DFT results

According to HSE, ordered Ga0.5Al0.5As (P2_1/m, no. 11) (lattice fixed to that of GaAlP2) has a theoretical VBM–CBM gap of 0.69 eV.

According to WC, SrGe2Bi (P4/mmm, no. 123) has a theoretical VBM–CBM gap of 0.00 eV.

At the SCAN level, Ga3Sb2 (gallium antimonide) (P-3m1, no. 164) shows a theoretical VBM–CBM gap of 0.00 eV.

At the LDA level, Ca3SrNb2O9 (P-3m1) shows a theoretical VBM–CBM gap of 2.88 eV.